PBEsol predicts that $\mathrm{V_{Bi}}^{0}$ (site 2 of 2) in rhombohedral PbBi$_2$TiO$_6$ in R3 (vs. pure elements, 30 atoms/cell) has a formation energy of 3.68 eV.
PBE gives $\mathrm{Si_{As}}$ (site 2 of 2) in orthorhombic In$_4$As$_3$Sb in Amm2 (8.33% Si doping) a computed gap between filled and empty levels of 0.000 eV.
PBE0@PBE gives orthorhombic HfGeO$_4$(100) in Cmmm (9.7-Å-thick slab) a computed smallest direct gap of 3.303 eV.
PBE gives a neutral N interstitial in w-BN in P63mc (36-atom cell, B-rich) (remark: doubtful: it includes the strain energy of another functional's geometry) a formation energy of 12.11 eV.
PBEsol predicts that cubic FeCo$_2$Si(110) in Fm-3m (3.9-Å-thick slab) has a net magnetic moment of 1.24 μB per atom.
HSE06 predicts that tetragonal Al$_5$P$_2$As$_3$(100) in I-4m2 (4.0-Å-thick slab) has an ionization potential of 6.23 eV.
SCC-DFTB (tight binding) predicts that Si-II(001) (12.4-Å-thick slab) has a density of states within about 0.2 eV of the Fermi level of 0.452 states/eV per atom.
PBEsol gives Hg at the In position in monoclinic InGaAl2O6 in No. 8 (site fraction 1/4) a net spin moment of the cell of 1 μB and a largest spin moment on one atom of 0.214 μB.